Computed values

Q: What does HSE06 ΔSCF on r²SCAN+rVV10 geometries give for an O atom (bonded to P of the surface; accepting an H bond from O) of reacted H2O2 (split into O (on P) and H2O (on In)) on pristine InP (110) facet (coverage 0.68 per nm²) (remark: not checked against measurements; other products may be lower)?
A: The core-level O 1s binding-energy shift (relative to O bonded to H and O in gaseous H2O2) is -6.37 eV.

Task: estimate the DFT-HSE06 result for the complex formed by a Ti substitutional on Hf and a vacancy on the O sublattice in hafnium oxide (Pca2₁) (charge -1, spin 1/2, on the O site with 4 Hf at a mean 2.18 Å, about C1 symmetry, nucleus: Hf with 7 O at 2.03 to 2.25 Å, 3.91 Å from the atom with the most spin) (remark: hardly checked against measurements for such a metal; the electron may be partly the host's own; the isotropic part lacks core polarization).
Answer: isotropic ¹⁷⁷Hf hyperfine coupling a 5.18 MHz and axial ¹⁷⁷Hf hyperfine coupling b (A∥ = a + 2b) 0.34 MHz